Computed values

AsB<sub>4</sub>P<sub>2</sub>Sb (space group P-4m2), neutral P interstitial (P<sub>i</sub>), 32-atom simulation cell | DFT (r2SCAN) | net spin moment of the cell: 1 μB | largest spin moment on one atom: 0.133 μB
Mg<sub>2</sub>Sr<sub>3</sub> (space group P4/mbm), Ba-for-Sr substitution (Ba<sub>Sr</sub>) (4-fold site), 1 of 18 replaced | DFT (PBEsol) | density of states within about 0.4 eV of the Fermi level: 1.068 states/eV per atom
FePtSc<sub>2</sub>, (110) surface slab, around 11 Å in thickness | DFT (PBEsol) | lattice constant a: 4.496 Å | lattice constant b: 6.237 Å | mean distance to the nearest neighbour: 2.686 Å | height between the outermost atoms: 9.081 Å
AgC<sub>2</sub>K (space group P4/mmm), neutral Ag-on-K antisite (Ag<sub>K</sub>), relative to the pure elements, supercell of 32 atoms | r²SCAN+D3(BJ) (remark: doubtful) | formation energy: 3.11 eV
N<sub>6</sub>OP<sub>4</sub> (space group Pnnm), As-for-P substitution (As<sub>P</sub>) (next to 4 N), 1 of 16 replaced | DFT (PBEsol) | substitution energy: 3.13 eV
(11-20)-oriented MgOSc<sub>2</sub> surface (space group R3m), 9.6 Å thick | MACE-MPA-0 (machine-learned potential) | surface energy: 1.12 J/m²
Mg<sub>5</sub>Zn (space group P4/mmm), neutral interstitial O (O<sub>i</sub>), 54-atom supercell, Zn-rich conditions | DFT (r2SCAN) | formation energy: -4.35 eV
TiMoC2 (space group R3m), Si substituting for C (site 2 of 2), 12.5% Si | r²SCAN+SOC | density of states within about 0.4 eV of the Fermi level: 0.161 states/eV per atom
rhombohedral lead zirconate (space group R3c) | DFT (PBEsol) | shear modulus (Hill average): 54.20 GPa | Young's modulus (Hill average): 140.1 GPa | elastic constant C13: 61.33 GPa | elastic constant C44: 48.87 GPa | transverse speed of sound in a polycrystal: 2.588 km/s | elastic Debye temperature: 354.9 K
TaTe<sub>5</sub> (space group Cmcm), nanosheet, 2 monolayers | optB88-vdW (remark: doubtful) | work function: 4.28 eV
(100)-oriented Cu<sub>2</sub>MgSe<sub>4</sub>Si surface (space group I-42m), 8.5 Å thick | GAM (remark: doubtful: it includes the strain energy of another functional's geometry) | surface energy: 0.66 J/m²
(110)-oriented CoTa<sub>8</sub> surface (space group I4/mmm), 20.3 Å thick | HISS | work function: 5.10 eV
(100)-oriented Sb<sub>4</sub>SeTe<sub>5</sub> surface (space group Imm2), 8.7 Å thick | hybrid DFT (HSE06) | density of states within about 0.2 eV of the Fermi level: 0.289 states/eV per atom
MgZnSi2As4 (space group Ama2) | SevenNet-0 (machine-learned potential) | volume: 23.7 Å³ per atom
GeNTa<sub>3</sub> (space group Cmcm), neutral Ta vacancy (V<sub>Ta</sub>) (17-fold site), 30-atom simulation cell | hybrid DFT (HSE06) | density of states within about 0.4 eV of the Fermi level: 0.358 states/eV per atom
Ag<sub>2</sub>Al<sub>8</sub>Cu<sub>3</sub> (space group Cmmm), neutral Al vacancy (V<sub>Al</sub>) (10-fold site), relative to the pure elements, supercell of 26 atoms | DFT (r2SCAN) | formation energy: 1.33 eV